When a vacancy of O next to a vacancy of O in monoclinic HfO2 [P21/c] (charge +1, spin 1/2, on the O site with 4 Hf at a mean 2.20 Å and the O site with 3 Hf at a mean 2.08 Å, about C1 symmetry, nucleus: Hf with 5 O at 2.02 to 2.16 Å, 4.06 Å from the atom with the most spin) is calculated with DD-PBE0 on HSE06 geometries, the spin density integrated over the atom's Voronoi cell is 0.142 electrons. We ran DD-PBE0 on HSE06 geometries on tellurium on a lattice site (TeSi) in diamond cubic silicon (charge +1, spin 1/2, about Td symmetry, nucleus: Si with 4 Si at 2.36 Å, 4.26 Å from the atom with the most spin, mean of 12 alike) (remark: probably depends on the cell's size; sensitive to the k-mesh) and found that its spin density integrated over the atom's Voronoi cell is 0.002 electrons. We ran r²SCAN on HSE06 geometries on iron on the silicon site (FeSi) in β-silicon nitride [P6_3/m, no. 176] (charge +1, spin 5/2, about Cs symmetry, nucleus: Si with 4 N at 1.71 to 1.76 Å, 3.23 Å from the atom with the most spin) (remark: a state with opposed spins is lower; not HSE06's ground state) and found that its spin density integrated over the atom's Voronoi cell is 0.007 electrons. When the complex formed by arsenic on the silicon site and a hydrogen interstitial (As_{Si}–H_{i}) in 4H-silicon carbide (4H polytype, charge +1, spin 1/2, on the quasi-cubic site of Si, about Cs symmetry, nucleus: Si with 4 C at 1.87 to 1.88 Å and 1 H at 2.10 Å, 3.23 Å from the atom with the most spin, mean of 2 alike) is calculated with PBEsol on HSE06 geometries (remark: this charge is never the stable one), the spin density integrated over the atom's Voronoi cell is 0.010 electrons.